Within DFT (LDA), IrCuZn₆ (Pmm2) is found to have a near-Fermi-level density of states (DOS, window half-width ≈ 0.4 eV) of 0.291 states/eV per atom.
Within DFT (r2SCAN), the (010) surface of HgZnS2 (Pmn21) (8.0 Å film) is found to have an electron affinity (EA) of 4.3 eV.
A neutral H interstitial defect (Hᵢ) in Y₁₀Ga₃Sb₃ (P6̄2m) (32-atom cell, from the pure elements) was studied in hybrid DFT (HSE06) (remark: doubtful: it includes the strain energy of another functional's geometry), where its formation energy equals -0.8 eV.
Within DFT-PBEsol, an Y atom occupying a U lattice site (YU) in AuCu3-type UTl₃ (1 in 8) is found to have a near-Fermi-level density of states (DOS, window half-width ≈ 0.4 eV) of 1.552 states/eV per atom, a spin polarization around the Fermi energy of 5.84 %, a total magnetization of the cell of 3.234 μ_B and a highest spin moment of any atom of 2.583 μ_B.
A Bi atom occupying a Ge lattice site (BiGe) in Fe₁₃Ge₃ (Pm3̄m) (1 in 6) was studied in DFT (r2SCAN), where its lattice parameter a equals 5.826 Å, its average bond length at the dopant site (8 nearest neighbors) equals 2.636 Å and its per-atom volume change ΔV/V_0 equals 3.142 %.
BeOsSi (I4mm) was studied in DFT-PBEsol, where its B_0 equals 254 GPa.
Within DFT-PBEsol, the (100) surface of NpAsS (P4/nmm) (3.8 Å film) is found to have a vacuum work function of 4.4 eV.
The (100) surface of KNaEuNbO5 (P4/nmm) (5.6 Å film) was studied in HSEsol, where its electron affinity (EA) equals 2.6 eV.
Within HISS, hR24-WB₃ is found to have a near-Fermi-level density of states (DOS, window half-width ≈ 0.4 eV) of 0.072 states/eV per atom.
Within PET-OMAD-S (machine-learned potential), a Cd atom occupying an Al lattice site (CdAl) (site 2 of 3) in Al₃B₂P₅ (R3m) (1 in 9) is found to have a substitution energy of 1.8 eV.
A neutral Cd vacancy (VCd) (site 2 of 3) in Cd₇HgS₂Se₆ (P3m1) (32-atom cell, from the pure elements) was studied in WC (remark: doubtful: it includes the strain energy of another functional's geometry), where its formation energy equals 3.4 eV.
A Co atom occupying a Ru lattice site (CoRu) in RuI₃ (P6₃/mcm) (1 in 6) was studied in DFT (r2SCAN), where its spin polarization around the Fermi energy equals -17.12 %, its total magnetization of the cell equals 0.943 μ_B and its highest spin moment of any atom equals 0.709 μ_B.
A neutral H interstitial defect (Hᵢ) in Ru (R3̄m) (36-atom cell) was studied in rev-vdW-DF2, where its near-Fermi-level density of states (DOS, window half-width ≈ 0.4 eV) equals 0.861 states/eV per atom.
Within hybrid DFT (HSE06), a La atom occupying a Ta lattice site (LaTa) in beta-TaNO (1 in 8) is found to have a substitution energy of 2.8 eV.
The (100) surface of Cu2InGaSe2Te2 (C2) (11.8 Å film) was studied in hybrid DFT (HSE06), where its mean nearest-neighbour (NN) spacing equals 2.499 Å, its distance between the top and bottom atomic planes of the slab equals 12.00 Å and its minimum interatomic distance equals 2.356 Å.
MgCoGe(100) (P4/nmm) (13.4 Å film) was studied in DFT-PBEsol, where its surface formation energy equals 1.5 J m-2.